Computed values

Formula  Space group  Functional  ΔHf [eV/atom]
La2Sc4Sb2S  Cm  MACE-MPA-0 (machine-learned potential)  -0.87